First-principles data

1. non-crystalline InGaZnO4 formed by cooling at 3 kelvin per picosecond, O atom (neighbours Ga at 1.82 Å (which has 4 O), Ga at 1.86 Å (4 O), In at 2.23 Å (6 O)), quenched structure 4, no defects, broadening of 1 eV, energy axis shifted so the ZnO peak matches experiment: r²SCAN with a full core hole (remark: not checked against measurements; a learned potential made the glass) peak cross-section of the O K-edge absorption (1st of 4 peaks) 0.86 Mb, peak cross-section of the O K-edge absorption (2nd of 4 peaks) 0.90 Mb, peak cross-section of the O K-edge absorption (3rd of 4 peaks) 0.90 Mb, peak cross-section of the O K-edge absorption (4th of 4 peaks) 0.36 Mb